First-principles data

| compound | symmetry | case | method | result |
|---|---|---|---|---|
| orthorhombic S3SeSnV | Ima2, orthorhombic | - | PBEsol | lattice constant a 7.753 Å; lattice constant b 10.29 Å; lattice constant c 6.536 Å; density 4.394 g/cm³; mean distance to the nearest neighbour 2.400 Å; shortest distance from Se to its first shell of neighbours 2.524 Å |
| InAl3Sb3As | P3m1 | +2% biaxial strain in the (11-20) plane | r²SCAN | lattice constant a 4.386 Å; lattice constant c 14.61 Å; density 4.408 g/cm³; mean distance to the nearest neighbour 2.643 Å; shortest distance from Sb to its first shell of neighbours 2.676 Å; longest distance from Sb to its first shell of neighbours 2.865 Å |